First-principles data

At the PET-OMat-S (machine-learned potential) level, PdNi [I4₁/amd] shows a formation enthalpy of 0.03 eV atom⁻¹.
At the PET-OMat-S (machine-learned potential) level, Al₂LaAs₂ [P3̄m1] shows a formation enthalpy of -0.59 eV atom⁻¹.
At the PBEsol level, HfTiC [R3m] shows a formation enthalpy of -0.69 eV atom⁻¹.
At the PBE level, Zr₂HfC₂N [P3m1] (remark: doubtful: it includes the strain energy of another functional's geometry) shows a formation enthalpy of -1.35 eV atom⁻¹.
According to r2SCAN, Al₂CuPt [P6̄m2] (remark: doubtful: it includes the strain energy of another functional's geometry) has a formation enthalpy of -0.45 eV atom⁻¹.
At the PBEsol level, ScGaN2 [P3m1] shows a formation enthalpy of -1.14 eV atom⁻¹.
At the PET-MAD-S 1.6 (machine-learned potential) level, Al₂InP₂As [P3m1] shows a formation enthalpy of -0.55 eV atom⁻¹.
At the r2SCAN level, NbHfCN [P3m1] shows a formation enthalpy of -1.21 eV atom⁻¹.
At the PET-OMat-S (machine-learned potential) level, RhCuTi2 [P4/mmm] shows a formation enthalpy of -0.41 eV atom⁻¹.
According to r2SCAN+rVV10, AlCu₂Pt [Fm3̄m] (remark: doubtful: it includes the strain energy of another functional's geometry) has a formation enthalpy of -0.37 eV atom⁻¹.
Measurements on SiO2 (P42/mnm) find a formation enthalpy of -874.4 kJ/mol (stishovite, 298 K). At the r2SCAN+D4 level, stishovite (silica) [P4₂/mnm] (remark: doubtful: it includes the strain energy of another functional's geometry) shows a formation enthalpy of -2.98 eV atom⁻¹.
At the r2SCAN level, WVSi [F4̄3m] shows a formation enthalpy of 0.52 eV atom⁻¹.
At the MACE-MPA-0 (machine-learned potential) level, ZrHfC₂ [P4/nmm] shows a formation enthalpy of -0.95 eV atom⁻¹.
According to LDA, Sc4AgRh3 [Im-3m] has a formation enthalpy of -0.82 eV atom⁻¹.
According to PBE, Nb₃HfC₄ [Pm3̄m] has a formation enthalpy of -0.71 eV atom⁻¹.
According to PBE, TiNb2CN2 [P-6m2] has a formation enthalpy of -0.94 eV atom⁻¹.